DFT results

Q: What does r2SCAN+U+rVV10 give for triclinic CoSbF6 [No. 2]?
A: The volume is 14.1 Å³ per atom.

Task: estimate the r2SCAN+U result for tetragonal SrCo2GeO6 [No. 107].
Answer: calculated band gap 0.64 eV

Task: estimate the DFT-r2SCAN result for orthorhombic RbNiO2 [No. 64].
Answer: formation energy -1.25 eV per atom

Task: estimate the r2SCAN+rVV10 result for a (331)-oriented surface of cubic barium chloride.
Answer: surface energy 0.36 J/m²

Task: estimate the HSE06+D3 result for orthorhombic NdPd3H4 [No. 44] (remark: 4f moments left out).
Answer: net magnetic moment 0.00 μB per atom

Task: estimate the DFT-r2SCAN result for orthorhombic PtTi2O6 [No. 58].
Answer: density 6.74 g/cm³, energy above competing phases 12 meV/atom and cohesive energy 5.98 eV/atom

Task: estimate the DFT-PBEsol result for orthorhombic Sc2VN3 [No. 71].
Answer: formation energy -1.74 eV per atom

Q: What does r2SCAN+U give for rhombohedral Sr2CrTcO6 [No. 148]?
A: The bulk modulus is 183 GPa.

Task: estimate the r2SCAN+rVV10 result for In3Ga2Sb5 [I-4m2].
Answer: density 5.65 g/cm³, energy above competing phases 15 meV/atom and cohesive energy 2.99 eV/atom

Q: What does HSE06 fit to orders give for monoclinic VSCl [No. 9] (transition: Curie)?
A: The mean-field Curie temperature by the fit to orders in HSE06 is 416 K, the Curie-Weiss temperature by the fit to orders in HSE06 is 414 K, the magnon bandwidth by the fit to orders in HSE06 is 183 meV and the spin-wave stiffness by the fit to orders in HSE06 is 101 meV Å².

Q: What does r2SCAN+U+rVV10 give for triclinic NiSc2SbO6 [No. 2]?
A: The density is 4.85 g/cm³.

Task: estimate the DFT-r2SCAN result for monoclinic AuGaSiF6 [No. 14].
Answer: net magnetic moment 0.00 μB per atom